According to PBE+D3(BJ), WSnS3Se [P3m1] has a ΔHf of -0.43 eV per atom.

According to DFT (LDA), Bi3SbTe6 [R3m] ((0001)-plane biaxial strain: -0.5%) has a strain energy per atom of 0.345 meV/atom and an average of the two in-plane principal stresses (tension taken as positive) of -0.348 GPa.